Calculated properties

| Formula | Functional | Remark | Static dielectric constant |
|---|---|---|---|
| amorphous Zr41Ti34Hf25 oxide | r2SCAN meta-GGA | a learned potential made the glass | 23.6 |